With RPBE, we obtain for orthorhombic lithium manganese(III) oxide (Fddd) a net magnetization of 0.00 μB per atom.
Calculations on monoclinic platinum magnesium cobalt oxide (Pt2MgCoO4) (P2/m) with PBE+rVV10L yield a net magnetization of 0.03 μB per atom.
With DFT (LDA), we obtain for Mo2V2S7Se (Pm) (-3% uniaxial strain along [001]) a net magnetization of 0.00 μB per atom.
With DFT-PBEsol, we obtain for rhombohedral cobalt aluminide (R-3m) (magnetic ordering: ferromagnetic) a net magnetization of 0.31 μB per atom.
Calculations on tetragonal vanadium niobium oxide (VNbO4) (P-4m2) with DFT-r2SCAN yield a net magnetization of 0.33 μB per atom.
Calculations on a sheet of CoCrS2Br2 with DFT-PBEsol yield a net magnetization of 0.49 μB per atom.
Calculations on trigonal vanadium platinum selenide (VPt3Se8) (P-3m1) (uniaxial strain ε = +2% along [1-100]) with PBE+D3(BJ) yield a net magnetization of 0.14 μB per atom.
With DFT (LDA), we obtain for a sheet of Ni2AsI a net magnetization of 0.00 μB per atom.
Calculations on trigonal RhCo2 intermetallic (P-3m1) with DFT-r2SCAN yield a net magnetization of 1.55 μB per atom.
With DFT-PBE, we obtain for orthorhombic iron cobalt boride (Fe3CoB4) (Imm2) a net magnetization of 0.54 μB per atom.
With DFT-PBE, we obtain for tetragonal Mn6Ni2CN (P4/mmm) a net magnetization of 1.71 μB per atom.
With DFT-r2SCAN, we obtain for orthorhombic Fe2Pt2PdNi3 intermetallic (Pmm2) (uniaxial strain ε = -4.5% along [001]) a net magnetization of 1.27 μB per atom.